First-principles data

Compound	Symmetry	Theory	Result
Rb2HgNpBr6	R3	r2SCAN+U	magnitude of m<sub>s</sub>(Np) with SOC 2.85 μ_B; net spin moment with SOC 2.88 μB per formula unit
Ta<sub>6</sub>Fe<sub>5</sub>Co	Immm, #71	DFT (r2SCAN)	magnitude of m<sub>s</sub>(Ta) with SOC 0.22 μ_B; magnitude of m<sub>s</sub>(Fe) with SOC 1.61 μ_B; magnitude of m<sub>s</sub>(Co) with SOC 1.54 μ_B; net spin moment with SOC 6.80 μB per formula unit
Eu3OsO7	Cmcm	DFT (r2SCAN)	magnitude of m<sub>s</sub>(Eu) with SOC 6.00 μ_B; net spin moment with SOC 17.95 μB per formula unit
SrNiRhSb<sub>2</sub>	P4/nmm, #129	DFT (r2SCAN)	magnitude of m<sub>s</sub>(Rh) with SOC 0.35 μ_B; net spin moment with SOC 0.43 μB per formula unit
Fe<sub>3</sub>Rh<sub>2</sub>Ir<sub>6</sub>	P-1, #2	DFT (r2SCAN)	magnitude of m<sub>s</sub>(Fe) with SOC 3.17 μ_B
TaV2Al	P4/mmm	DFT (r2SCAN)	magnitude of m<sub>s</sub>(V) with SOC 1.93 μ_B
K<sub>2</sub>Y<sub>2</sub>PaSe<sub>6</sub>	C2/m, #12	r2SCAN+rVV10	magnitude of m<sub>s</sub>(Pa) with SOC 0.88 μ_B; net spin moment with SOC 0.93 μB per formula unit
YbFeF<sub>6</sub>	R-3, #148	r2SCAN+U	magnitude of m<sub>s</sub>(Yb) with SOC 0.82 μ_B; magnitude of m<sub>s</sub>(Fe) with SOC 4.11 μ_B; net spin moment with SOC 4.12 μB per formula unit
Mn<sub>2</sub>IBrCl<sub>2</sub>	R3m, #160	r2SCAN+U+rVV10	magnitude of m<sub>s</sub>(Mn) with SOC 4.51 μ_B
CaPu<sub>2</sub>Te<sub>4</sub>	I-42d, #122	r2SCAN+rVV10	magnitude of m<sub>s</sub>(Pu) with SOC 4.82 μ_B; net spin moment with SOC 9.72 μB per formula unit
CeIrH<sub>4</sub>	C2/c, #15	DFT (r2SCAN)	magnitude of m<sub>s</sub>(Ce) with SOC 0.96 μ_B
Mn2Cm3Sb3O14	R-3m	r2SCAN+U	Cm spin moment magnitude (with SOC) 6.23 μ_B; net spin moment with SOC 6.83 μB per formula unit
Cr<sub>2</sub>SnTeO<sub>8</sub>	Cmmm, #65	r2SCAN+U	magnitude of m<sub>s</sub>(Cr) with SOC 2.42 μ_B
SrCaBiCmO<sub>6</sub>	P-1, #2	DFT (r2SCAN)	Cm spin moment magnitude (with SOC) 6.08 μ_B
Ac2NiCoO6	R-3	r2SCAN+U	magnitude of m<sub>s</sub>(Ni) with SOC 1.52 μ_B; magnitude of m<sub>s</sub>(Co) with SOC 1.52 μ_B; net spin moment with SOC 3.00 μB per formula unit
Na<sub>2</sub>Cr<sub>2</sub>HfS<sub>6</sub>	C2/m, #12	DFT (r2SCAN)	magnitude of m<sub>s</sub>(Cr) with SOC 2.75 μ_B